First-principles data

At the HSE06 hybrid DFT level, cadmium tin selenide (CdSnSe$_{2}$) in P4/mmm (in the CdHgSe$_{2}$ lattice) (remark: without LO-TO splitting) shows a top optical phonon of 142 cm-1.

According to SevenNet-l3i5 (machine-learned potential), Nb$_{2}$CSb MAX phase (remark: without LO-TO splitting) has a top optical phonon of 535 cm-1.